Computed values

compound & system & method & remark & (+3/0) charge transition level above the VBM of GaN [eV] \\
\hline
Ga vacancy near the interface of Al2O3 on GaN(0001) & 6.1 Å into the GaN from interface 1, the Ga face, (0001), of GaN against Al2O3, at a site bonded to 4 N & DFT-HSE06 & one site in one model; a metastable level; the defect moves or rebonds away from this site; not converged with the cell's size; this method missed its lab check & 1.02 \\